Relaxed structures from a DFT study of SiC (F-43m); in biaxial tension in (110)

They can include metastable forms, forms that only their symmetry keeps from distorting, and reference structures, such as a clean host or a free molecule. Many lattices were held, and may come from another functional.

The crystal (SiC), relaxed in r2SCAN with its biaxial tensile strain held at 0.8% and its other strains free:
{"group": "Imm2", "cell": {"a": 3.073, "b": 3.104, "c": 4.39}, "sites": [["C", "2b", 0, 0.5, 0.7504], ["Si", "2a", 0, 0, 0.9996]]}

The crystal (SiC), relaxed in r2SCAN with its biaxial tensile strain held at 2% and its other strains free:
{"group": "Imm2", "cell": {"a": 3.065, "b": 3.141, "c": 4.442}, "sites": [["C", "2b", 0, 0.5, 0.7509], ["Si", "2a", 0, 0, 0.9991]]}

The crystal (SiC), relaxed in r2SCAN with its biaxial tensile strain held at 4% and its other strains free:
{"group": "Imm2", "cell": {"a": 3.054, "b": 3.203, "c": 4.529}, "sites": [["C", "2b", 0, 0.5, 0.7512], ["Si", "2a", 0, 0, 0.9988]]}

The crystal (SiC), relaxed in r2SCAN with its biaxial tensile strain held at 6% and its other strains free:
{"group": "Imm2", "cell": {"a": 3.046, "b": 3.264, "c": 4.616}, "sites": [["C", "2a", 0, 0, 0.7512], ["Si", "2b", 0, 0.5, 0.9988]]}

The crystal (SiC), relaxed in r2SCAN with its biaxial tensile strain held at 8% and its other strains free:
{"group": "Imm2", "cell": {"a": 3.04, "b": 3.326, "c": 4.703}, "sites": [["C", "2a", 0, 0, 0.7508], ["Si", "2b", 0, 0.5, 0.9992]]}

The crystal (SiC), relaxed in r2SCAN with its biaxial tensile strain held at 10% and its other strains free:
{"group": "Imm2", "cell": {"a": 3.036, "b": 3.387, "c": 4.79}, "sites": [["C", "2b", 0, 0.5, 0.7499], ["Si", "2a", 0, 0, 0.0001]]}

The crystal (SiC), relaxed in r2SCAN with its biaxial tensile strain held at 12% and its other strains free:
{"group": "Imm2", "cell": {"a": 3.034, "b": 3.449, "c": 4.877}, "sites": [["C", "2b", 0, 0.5, 0.7485], ["Si", "2a", 0, 0, 0.0015]]}

The crystal (SiC), relaxed in r2SCAN with its biaxial tensile strain held at 14% and its other strains free:
{"group": "Imm2", "cell": {"a": 3.033, "b": 3.51, "c": 4.965}, "sites": [["C", "2b", 0, 0.5, 0.7468], ["Si", "2a", 0, 0, 0.0032]]}

The crystal (SiC), relaxed in r2SCAN with its biaxial tensile strain held at 16% and its other strains free:
{"group": "Imm2", "cell": {"a": 3.033, "b": 3.572, "c": 5.052}, "sites": [["C", "2b", 0, 0.5, 0.7446], ["Si", "2a", 0, 0, 0.0054]]}

The crystal (SiC), relaxed in r2SCAN with its biaxial tensile strain held at 20% and its other strains free:
{"group": "Imm2", "cell": {"a": 3.035, "b": 3.695, "c": 5.226}, "sites": [["C", "2b", 0, 0.5, 0.7389], ["Si", "2a", 0, 0, 0.0111]]}

The crystal (SiC), relaxed in r2SCAN with its biaxial tensile strain held at 22% and its other strains free:
{"group": "Imm2", "cell": {"a": 3.036, "b": 3.757, "c": 5.313}, "sites": [["C", "2b", 0, 0.5, 0.7353], ["Si", "2a", 0, 0, 0.0147]]}

The crystal (SiC), relaxed in r2SCAN with its biaxial tensile strain held at 18% and its other strains free:
{"group": "Imm2", "cell": {"a": 3.033, "b": 3.634, "c": 5.139}, "sites": [["C", "2b", 0, 0.5, 0.7419], ["Si", "2a", 0, 0, 0.0081]]}

The crystal (SiC), relaxed in PBEsol with its biaxial tensile strain held at 0.8% and its other strains free:
{"group": "Imm2", "cell": {"a": 3.075, "b": 3.107, "c": 4.394}, "sites": [["C", "2b", 0, 0.5, 0.7505], ["Si", "2a", 0, 0, 0.9995]]}

The crystal (SiC), relaxed in PBEsol with its biaxial tensile strain held at 2% and its other strains free:
{"group": "Imm2", "cell": {"a": 3.066, "b": 3.144, "c": 4.447}, "sites": [["C", "2b", 0, 0.5, 0.7511], ["Si", "2a", 0, 0, 0.9989]]}

The crystal (SiC), relaxed in PBEsol with its biaxial tensile strain held at 4% and its other strains free:
{"group": "Imm2", "cell": {"a": 3.053, "b": 3.206, "c": 4.534}, "sites": [["C", "2b", 0, 0.5, 0.7517], ["Si", "2a", 0, 0, 0.9983]]}

The crystal (SiC), relaxed in PBEsol with its biaxial tensile strain held at 6% and its other strains free:
{"group": "Imm2", "cell": {"a": 3.043, "b": 3.268, "c": 4.621}, "sites": [["C", "2b", 0, 0.5, 0.7518], ["Si", "2a", 0, 0, 0.9982]]}

The crystal (SiC), relaxed in PBEsol with its biaxial tensile strain held at 8% and its other strains free:
{"group": "Imm2", "cell": {"a": 3.036, "b": 3.329, "c": 4.708}, "sites": [["C", "2b", 0, 0.5, 0.7515], ["Si", "2a", 0, 0, 0.9985]]}

The crystal (SiC), relaxed in PBEsol with its biaxial tensile strain held at 10% and its other strains free:
{"group": "Imm2", "cell": {"a": 3.032, "b": 3.391, "c": 4.795}, "sites": [["C", "2b", 0, 0.5, 0.7507], ["Si", "2a", 0, 0, 0.9993]]}

The crystal (SiC), relaxed in PBEsol with its biaxial tensile strain held at 12% and its other strains free:
{"group": "Imm2", "cell": {"a": 3.027, "b": 3.452, "c": 4.883}, "sites": [["C", "2b", 0, 0.5, 0.7499], ["Si", "2a", 0, 0, 0.0001]]}

The crystal (SiC), relaxed in PBEsol with its biaxial tensile strain held at 14% and its other strains free:
{"group": "Imm2", "cell": {"a": 3.028, "b": 3.514, "c": 4.97}, "sites": [["C", "2b", 0, 0.5, 0.748], ["Si", "2a", 0, 0, 0.002]]}

The crystal (SiC), relaxed in PBEsol with its biaxial tensile strain held at 16% and its other strains free:
{"group": "Imm2", "cell": {"a": 3.028, "b": 3.576, "c": 5.057}, "sites": [["C", "2a", 0, 0, 0.7458], ["Si", "2b", 0, 0.5, 0.0042]]}

The crystal (SiC), relaxed in PBEsol with its biaxial tensile strain held at 20% and its other strains free:
{"group": "Imm2", "cell": {"a": 3.03, "b": 3.699, "c": 5.231}, "sites": [["C", "2b", 0, 0.5, 0.7404], ["Si", "2a", 0, 0, 0.0096]]}

The crystal (SiC), relaxed in PBEsol with its biaxial tensile strain held at 22% and its other strains free:
{"group": "Imm2", "cell": {"a": 3.031, "b": 3.761, "c": 5.318}, "sites": [["C", "2a", 0, 0, 0.737], ["Si", "2b", 0, 0.5, 0.013]]}

The crystal (SiC), relaxed in PBEsol with its biaxial tensile strain held at 18% and its other strains free:
{"group": "Imm2", "cell": {"a": 3.028, "b": 3.637, "c": 5.144}, "sites": [["C", "2b", 0, 0.5, 0.7433], ["Si", "2a", 0, 0, 0.0067]]}

The crystal (SiC), relaxed in RPBE with its biaxial tensile strain held at 0.8% and its other strains free:
{"group": "Imm2", "cell": {"a": 3.104, "b": 3.135, "c": 4.434}, "sites": [["C", "2a", 0, 0, 0.7504], ["Si", "2b", 0, 0.5, 0.9996]]}

The crystal (SiC), relaxed in RPBE with its biaxial tensile strain held at 2% and its other strains free:
{"group": "Imm2", "cell": {"a": 3.095, "b": 3.173, "c": 4.487}, "sites": [["C", "2b", 0, 0.5, 0.7509], ["Si", "2a", 0, 0, 0.9991]]}

The crystal (SiC), relaxed in RPBE with its biaxial tensile strain held at 4% and its other strains free:
{"group": "Imm2", "cell": {"a": 3.084, "b": 3.235, "c": 4.575}, "sites": [["C", "2a", 0, 0, 0.7513], ["Si", "2b", 0, 0.5, 0.9987]]}

The crystal (SiC), relaxed in RPBE with its biaxial tensile strain held at 6% and its other strains free:
{"group": "Imm2", "cell": {"a": 3.076, "b": 3.297, "c": 4.663}, "sites": [["C", "2b", 0, 0.5, 0.7513], ["Si", "2a", 0, 0, 0.9987]]}

The crystal (SiC), relaxed in RPBE with its biaxial tensile strain held at 8% and its other strains free:
{"group": "Imm2", "cell": {"a": 3.07, "b": 3.359, "c": 4.751}, "sites": [["C", "2b", 0, 0.5, 0.7508], ["Si", "2a", 0, 0, 0.9992]]}

The crystal (SiC), relaxed in RPBE with its biaxial tensile strain held at 10% and its other strains free:
{"group": "Imm2", "cell": {"a": 3.067, "b": 3.421, "c": 4.839}, "sites": [["C", "2b", 0, 0.5, 0.7499], ["Si", "2a", 0, 0, 0.0001]]}

The crystal (SiC), relaxed in RPBE with its biaxial tensile strain held at 12% and its other strains free:
{"group": "Imm2", "cell": {"a": 3.065, "b": 3.484, "c": 4.927}, "sites": [["C", "2b", 0, 0.5, 0.7485], ["Si", "2a", 0, 0, 0.0015]]}

The crystal (SiC), relaxed in RPBE with its biaxial tensile strain held at 14% and its other strains free:
{"group": "Imm2", "cell": {"a": 3.064, "b": 3.546, "c": 5.015}, "sites": [["C", "2a", 0, 0, 0.7468], ["Si", "2b", 0, 0.5, 0.0032]]}

The crystal (SiC), relaxed in RPBE with its biaxial tensile strain held at 18% and its other strains free:
{"group": "Imm2", "cell": {"a": 3.065, "b": 3.67, "c": 5.19}, "sites": [["C", "2b", 0, 0.5, 0.7419], ["Si", "2a", 0, 0, 0.0081]]}

The crystal (SiC), relaxed in RPBE with its biaxial tensile strain held at 20% and its other strains free:
{"group": "Imm2", "cell": {"a": 3.066, "b": 3.732, "c": 5.278}, "sites": [["C", "2a", 0, 0, 0.7388], ["Si", "2b", 0, 0.5, 0.0112]]}

The crystal (SiC), relaxed in RPBE with its biaxial tensile strain held at 16% and its other strains free:
{"group": "Imm2", "cell": {"a": 3.064, "b": 3.608, "c": 5.102}, "sites": [["C", "2b", 0, 0.5, 0.7446], ["Si", "2a", 0, 0, 0.0054]]}
